| Compound | Symmetry | Method | Remark | Result |
|---|---|---|---|---|
| NbTe3 | Cmcm | r²SCAN+rVV10 | - | avg. Im ε_inter for λ from 800 to 2500 nm 15 |
| monoclinic LaAu2S4O16 | C2/m, #12 | r2SCAN | - | elastic stiffness constant C46 6.8 GPa |
| CaZn5Ga2 | Immm | r2SCAN | - | ρλ product along the least favorable axis 17.1 ×10⁻¹⁶ Ω m² |
| hexagonal Mn3Mg2O8 | P63mc, #186 | r²SCAN+U | - | energy above the ground-state hull 21 meV atom⁻¹; density 4.28 g/cm3 |
| triclinic C11H6Cl2FN | P-1, #2 | r²SCAN+rVV10 | - | energy separation between the two highest valence bands 0.03 eV |
| tetragonal PdCoLaAs2 | P4/nmm, #129 | r2SCAN | metallic, and in good metals electrons carry most of the heat | K/G 2.10; longitudinal speed of sound 4.98 km s⁻¹; shear-wave speed c_s 2.69 km s⁻¹; mean sound speed 3.00 km s⁻¹; Debye characteristic temperature 342 K; minimum lattice thermal conductivity 0.84 W/m·K |
| cubic PdFe4Ta | F-43m, #216 | r2SCAN | - | ω_p 3.05 eV; rms band velocity at the Fermi level 4.00 ×10⁵ m/s; ρ_0 × λ 23.9 ×10⁻¹⁶ Ω m²; transport spin polarisation 58 % |
| cubic RuTiTe | F-43m, #216 | r2SCAN | - | nearest-neighbour Ru–Te distance 2.64 Å; nearest-neighbour Ti–Ru distance 2.64 Å |
| rhombohedral Tm3PmLi4Se8 | R-3m, #166 | r2SCAN | - | energy above the ground-state hull 5 meV atom⁻¹; density 5.93 g/cm3 |
| rhombohedral AlInNa2F6 | R3, #146 | r2SCAN | - | electronic band gap at the r2SCAN level without SOC 4.00 eV |
| tetragonal Ga3MgCa4 | P4/mmm, #123 | r2SCAN | - | nearest-neighbour Ca–Ga distance 3.16 Å; nearest-neighbour Ca–Mg distance 3.26 Å |
| orthorhombic Na2S5 | Pnma, #62 | r²SCAN shifted to the HSE06 gap | - | refractive index at 589 nm for light polarized along a 2.00; n (E ∥ b, λ = 589 nm) 2.34; c-axis refractive index at 589 nm 2.24 |